Simulation summary

| formula | space group | method | result |
|---|---|---|---|
| Ti3La2Cs2O10 | Fmm2 | r2SCAN meta-GGA | mean Bader charge (Cs) 0.84 e; mean Bader charge (La) 2.18 e; mean Bader charge (Ti) 2.31 e; mean Bader charge (O) -1.30 e |
| Zn2ScO2(PO4) | C2/c | r2SCAN meta-GGA | mean Bader charge (Zn) 1.34 e; mean Bader charge (Sc) 2.18 e; mean Bader charge (P) 3.90 e; mean Bader charge (O) -1.46 e |
| Al6YSr | Pmm2 | r2SCAN meta-GGA | mean Bader charge (Sr) 1.23 e; mean Bader charge (Y) 1.46 e; mean Bader charge (Al) -0.45 e |
| TiNa8P4 | Fd-3m | r2SCAN meta-GGA | mean Bader charge (Na) 0.80 e; mean Bader charge (Ti) 1.48 e; mean Bader charge (P) -1.97 e |
| Ga3Mg2Ba | Cmcm | r2SCAN meta-GGA | mean Bader charge (Ba) 1.19 e; mean Bader charge (Mg) 1.42 e; mean Bader charge (Ga) -1.34 e |
| Ga3AuSr2Ge4 | P-4m2 | r2SCAN meta-GGA | mean Bader charge (Sr) 1.43 e; mean Bader charge (Au) -0.86 e; mean Bader charge (Ga) 0.02 e; mean Bader charge (Ge) -0.51 e |
| Pd3TiLa2As4 | P-4m2 | r2SCAN meta-GGA | mean Bader charge (La) 1.61 e; mean Bader charge (Ti) 1.24 e; mean Bader charge (Pd) -0.54 e; mean Bader charge (As) -0.71 e |
| C34H28S2 | P-1 | r2SCAN+rVV10 | mean Bader charge (C) -0.05 e; mean Bader charge (H) 0.04 e; mean Bader charge (S) 0.26 e |
| scandium carbodiimide | C2/m | r2SCAN meta-GGA | mean Bader charge (Sc) 2.09 e; mean Bader charge (C) 1.81 e; mean Bader charge (N) -1.60 e |
| ZrAmO3 | Pnma | r2SCAN meta-GGA | mean Bader charge (Am) 1.63 e; mean Bader charge (Zr) 2.57 e; mean Bader charge (O) -1.40 e |
| Zn2BaGeSi | I4mm | r2SCAN meta-GGA | mean Bader charge (Ba) 1.23 e; mean Bader charge (Zn) 0.11 e; mean Bader charge (Ge) -0.80 e; mean Bader charge (Si) -0.64 e |
| FeLa2Si | R3m | r2SCAN+rVV10 | mean Bader charge (La) 0.90 e; mean Bader charge (Fe) -0.63 e; mean Bader charge (Si) -1.17 e |
| Sr3Ni2Ge4 | C2/m | r2SCAN meta-GGA | mean Bader charge (Sr) 1.39 e; mean Bader charge (Ni) -0.59 e; mean Bader charge (Ge) -0.75 e |
| Ir3Si5 | P21/c | r2SCAN meta-GGA | mean Bader charge (Ir) -1.88 e; mean Bader charge (Si) 1.13 e |
| InCoLa4Te | Cmcm | r2SCAN meta-GGA | mean Bader charge (La) 1.18 e; mean Bader charge (Co) -1.38 e; mean Bader charge (In) -1.86 e; mean Bader charge (Te) -1.49 e |
| InTi6Sb2 | P-62m | r2SCAN meta-GGA | mean Bader charge (Ti) 0.97 e; mean Bader charge (In) -1.98 e; mean Bader charge (Sb) -1.92 e |
| ThHTeI | R3m | r2SCAN+rVV10 | mean Bader charge (Th) 2.08 e; mean Bader charge (H) -0.61 e; mean Bader charge (Te) -0.90 e; mean Bader charge (I) -0.57 e |
| bismuth sulphate | P21/c | r2SCAN meta-GGA | mean Bader charge (Bi) 2.23 e; mean Bader charge (S) 4.09 e; mean Bader charge (O) -1.39 e |
| cesium fluorochromate | Cc | r2SCAN meta-GGA | mean Bader charge (Cs) 0.94 e; mean Bader charge (Cr) 2.20 e; mean Bader charge (O) -0.83 e; mean Bader charge (F) -0.65 e |
| BaSr2As6 | Cmmm | r2SCAN+rVV10 | mean Bader charge (Ba) 1.35 e; mean Bader charge (Sr) 1.45 e; mean Bader charge (As) -0.71 e |
| CrSbO5 | C2/c | r2SCAN+U | mean Bader charge (Cr) 2.17 e; mean Bader charge (Sb) 3.12 e; mean Bader charge (O) -1.06 e |
| UPaLi2O6 | R-3 | r2SCAN meta-GGA | mean Bader charge (Li) 0.90 e; mean Bader charge (Pa) 3.00 e; mean Bader charge (U) 2.83 e; mean Bader charge (O) -1.27 e |
| RhSc3O | I4/mcm | r2SCAN meta-GGA | mean Bader charge (Sc) 1.47 e; mean Bader charge (Rh) -2.87 e; mean Bader charge (O) -1.54 e |
| Ba3MgSi2O8 | P-3 | r2SCAN meta-GGA | mean Bader charge (Ba) 1.60 e; mean Bader charge (Mg) 1.78 e; mean Bader charge (Si) 3.29 e; mean Bader charge (O) -1.64 e |
| Ga4Ta2Zr | I4/mmm | r2SCAN meta-GGA | mean Bader charge (Zr) 1.46 e; mean Bader charge (Ta) 0.60 e; mean Bader charge (Ga) -0.67 e |
| Ir2BaAsP | I4mm | r2SCAN meta-GGA | mean Bader charge (Ba) 1.30 e; mean Bader charge (Ir) -0.41 e; mean Bader charge (As) -0.23 e; mean Bader charge (P) -0.25 e |
| CoCuAg2F6 | P21/c | r2SCAN+U | mean Bader charge (Ag) 0.80 e; mean Bader charge (Cu) 1.42 e; mean Bader charge (Co) 1.55 e; mean Bader charge (F) -0.76 e |
| ZnNi2Zr | P63/mmc | r2SCAN meta-GGA | mean Bader charge (Zr) 1.62 e; mean Bader charge (Ni) -0.80 e; mean Bader charge (Zn) -0.03 e |
| Ga3Ag6La2 | P-62m | r2SCAN meta-GGA | mean Bader charge (La) 1.53 e; mean Bader charge (Ag) -0.41 e; mean Bader charge (Ga) -0.21 e |
| Zn3CuTi2 | Fmmm | r2SCAN meta-GGA | mean Bader charge (Ti) 1.24 e; mean Bader charge (Cu) -0.75 e; mean Bader charge (Zn) -0.57 e |
| Ga2Cu3Sc | P63/mmc | r2SCAN meta-GGA | mean Bader charge (Sc) 1.58 e; mean Bader charge (Cu) -0.50 e; mean Bader charge (Ga) -0.04 e |
| Sr2Ni4Ga3Si | P-4m2 | r2SCAN meta-GGA | mean Bader charge (Sr) 1.36 e; mean Bader charge (Ni) -0.58 e; mean Bader charge (Ga) -0.08 e; mean Bader charge (Si) -0.17 e |